First-principles data

| Formula | Space group | Method | ΔHf [eV per atom] |
|---|---|---|---|
| SrCaBN2H | Pnma, #62 | r²SCAN | -1.14 |
| SrAcMgO2(AsO4) | Pnma, #62 | r²SCAN | -2.69 |
| Ni17B8 | Fm-3m, #225 | revTPSS | -0.16 |
| Ge3Si | I-42d, #122 | HSE06 | 0.01 |